Calculated properties

HSE06 on r²SCAN geometries run on amorphous InGaZnO4 generated with a cooling rate of 270 K/ps, In atom (neighbours O at 2.01, 2.11, 2.15, 2.19 and 2.37 Å; nearest metal Ga at 3.00 Å; 2.38 Å from the defect) at an O vacancy (charge +2; the missing O was bonded to 1 In, 1 Ga and 2 Zn; nearest metals Ga at 2.2 Å, In at 2.4 Å, Zn at 2.7 Å, Zn at 2.9 Å and Ga at 3.3 Å) (remark: such values missed their lab check, which had only other elements; a learned potential made the glass; the sign means little, as η is near 1) finished: ¹¹⁵In C_Q = 389 MHz, quadrupole asymmetry parameter η = 0.99